Simulation summary

| compound | space group | system | functional | remark | result |
|---|---|---|---|---|---|
| hexagonal TaSi<sub>2</sub> | No. 180 | vacancy-mediated migration of tungsten, on Ta's site, paired with a vacancy of Ta | RPBE on r2SCAN geometries | not checked against measurements | solute-vacancy binding energy (positive if they attract) 0.19 eV |
| a-Al<sub>2</sub>O<sub>3</sub> with a surface OH coverage of 7.2 per nm² | - | reaction [C2H3O2]* + Ru(EtCp)2 → EtCp* + [C2H3O2]Ru(EtCp)* (Ru(EtCp)2 = bis(ethylcyclopentadienyl)ruthenium) at a full inhibitor layer of acetic acid (bound by AcOH + OH* → C2H3O2* + H2O; 5.4 per nm²), less one molecule per cell,, 1.11 nm² cell, gas at 10 Pa | transition-state theory on HSE06-D3(BJ)//r2SCAN+rVV10 | not checked against measurements; from a constrained structure, not a true saddle; one patch of a glass that a learned potential made; the reference layer relaxed to a lower form; the slab has a lower form; with estimated vibrations | log10 of the rate constant of the reaction from the adsorbed state in s⁻¹ (250 °C) -31.4 |
| VSi2 | P6222 | V on Si's site | r2SCAN + dilute-defect thermodynamics | not checked against measurements | effective (Arrhenius) formation energy at 300 °C (stoichiometric crystal) 2.08 eV; effective (Arrhenius) formation energy at 300 °C (0.2 at.% excess Si) 5.21 eV; effective (Arrhenius) formation energy at 300 °C (0.2 at.% excess V) 0.00 eV |
| gas-phase reaction Si(vinyl)F3 → SiF3 + vinyl | - | - | PBE0-D3(BJ) | - | Si-C distance to the leaving ligand in the reactant 1.824 Å; total Wiberg-Mayer bond order to the leaving ligand 0.85; relaxed force constant of the bond that breaks 346 N/m; Bader charge on the leaving ligand in the reactant -0.67 e; electronic dissociation energy to unrelaxed fragments 468 kJ/mol |
| H atom transfer from adsorbed CH<sub>2</sub>NH to the Si-terminated (112) surface of tetragonal WSi<sub>2</sub>, leaving CHNH* | - | - | optB88-vdW//rev-vdW-DF2 | the same calculation in rev-vdW-DF2 missed its lab check | activation barrier from the adsorbed reactant 1.17 eV; energy of the transition state relative to the gas-phase reactant -0.67 eV |
| hydrogen adatom on the (0001) surface of cobalt | - | - | RPBE//rev-vdW-DF2 | the same calculation in rev-vdW-DF2 missed its lab check | formation energy (against H2(g)) -0.40 eV |
| 4H-SiC (P63mc) with Al on 2.78% of the C sites (1.3×10²¹ cm⁻³) | - | periodic array of neutral dopants, site beside 4 Si (quasi-cubic), at the undoped r2SCAN lattice, site symmetry 3m, no spin-orbit coupling | LAK on r2SCAN geometries | not checked against measurements; another form is close in energy, and other methods may prefer it | share of the conduction band edge on Al 1.6 %; spin splitting of the conduction band edge (minority minus majority) 0.032 eV |
| cubic SrTiO3 | Pm-3m | H on O's site | DD-RSH-CAM | this method missed its lab check | transition level above valence band (+1/0) 3.94 eV; transition level below conduction band (+1/0) 0.33 eV |
| β-Ga2O3 | C2/m | F on O's site next to a vacancy of Ga, charge 0, spin 1, on the Ga site with 4 O at a mean 1.84 Å and the O site with 3 Ga at a mean 1.91 Å, about C1 symmetry, nucleus: Ga with 6 O at 1.89 to 2.03 Å, part of the defect, 3.69 Å from the atom with the most spin | HSE06 | - | quadrupole coupling eQVzz/h of ⁶⁹Ga 17.5 MHz; field-gradient asymmetry η 0.49; net spin on the atom (in its Voronoi cell) -0.011 electrons; net s spin on the atom (in its PAW sphere) -0.005 electrons; net p spin on the atom (in its PAW sphere) -0.008 electrons |
| •C≡Si3 defect near the interface of SiO<sub>2</sub> on polar-face 4H-SiC in model 3 | - | 0.8 Å into the 4H-SiC from interface 2, the C face, (000-1), of 4H-SiC against SiO2, total charge 0, reaction: C-H → bare C + H in a nearby bond | HSE06 + transition-state theory with a kT/h prefactor | one path at one site in one model; the bonds that change differ from those named; this method missed its lab check | log10 of the zero-point-corrected forward rate per second (at 125 °C) -31.8; log10 of the zero-point-corrected forward rate per second (at 400 °C) -13.3; log10 of the zero-point-corrected reverse rate per second (at 125 °C) 10.0; log10 of the zero-point-corrected reverse rate per second (at 400 °C) 11.4 |
| gas-phase electron-impact dissociative ionization N<sub>2</sub>H + e⁻ → N⁺ + NH + 2e⁻ | - | parent molecule: diazenyl radical | B2GP-PLYP-D3(BJ)//ωB97X-D3(BJ) | not checked against measurements; the neutral has a lower form | thermochemical threshold energy at 0 K 20.36 eV |
| gaseous HfCl3(O2CH) | - | name: trichloro(formato)hafnium | r2SCAN-D4//ωB97X-D3(BJ) | not checked against measurements | vertical ionization energy 10.85 eV; adiabatic ionization energy 10.40 eV; vertical electron affinity 0.72 eV; adiabatic electron affinity 0.99 eV; anion vertical detachment energy 2.53 eV |